First-principles data

r²SCAN run on Mn2Co5As (space group #123) finished: volume = 11.8 A^3/atom
r2SCAN+rVV10 run on Ag2HgSnS4 (space group #121) finished: volume = 24.3 A^3/atom